First-principles data

detailed balance with unit sticking on rev-vdW-DF2 run on SiHF₃ adsorbed on the Mo(111) surface (remark: this method missed its lab check on binding energies; some starts fell apart, so it may be short-lived) finished: log10(kd/s⁻¹) for desorption at 200 °C = 12.4, log10(kd/s⁻¹) for desorption at 300 °C = 12.8, log10(kd/s⁻¹) for desorption at 400 °C = 13.0
detailed balance with unit sticking on rev-vdW-DF2 run on MoF3 adsorbed on Si-terminated hexagonal MoSi2(10-11) (remark: this method missed its lab check on binding energies; the surface itself rearranges; a bond is so stretched that an adsorbate may be little more than its pieces; some starts fell apart, so it may be short-lived) finished: log10(kd/s⁻¹) for desorption at 200 °C = -22.5, log10(kd/s⁻¹) for desorption at 300 °C = -15.5, log10(kd/s⁻¹) for desorption at 400 °C = -10.6